First-principles data

bare Mo(110) surface, surface Mo atom (bonded to 10 Mo, and to 2 O of the adsorbate; 0.2 Å above the adsorbate-free surface's top heavy atom) beside intact adsorbed Ru(acac)3, surface concentration Γ = 0.65 nm⁻²; r²SCAN ΔSCF on r²SCAN+rVV10 geometries (remark: its lab check passed, but had no case like this; partly dissociated, with a bond stretched by over 18%; at best metastable, as a reacted form is lower); BE(Mo 3d5/2) relative to the Fermi edge with single-line experimental calibration 228.02 eV; Mo 3d5/2 BE shift from the substrate signal 0.12 eV; initial-state contribution to the Mo 3d5/2 core-level shift relative to the substrate peak 0.34 eV; core-hole screening contribution to the Mo 3d5/2 BE shift relative to the substrate signal -0.22 eV
bare zinc-blende ZnS(110), Mo atom (bonded to 2 O and 2 Cl, and to S of the surface) of intact adsorbed MoO2Cl2, surface concentration Γ = 0.82 nm⁻²; HSE06 ΔSCF on r²SCAN+rVV10 geometries (remark: its lab check passed, but had no case like this; its calibration, in a metal, may not carry over; less sure, as electrons probably drifted into a level that the hole pulls down; functionals disagree widely; less sure for a transition metal in a compound); Mo 3d5/2 BE (vs. E<sub>vac</sub> of the adsorbate-free surface, one-point calibration to experiment) 238.30 eV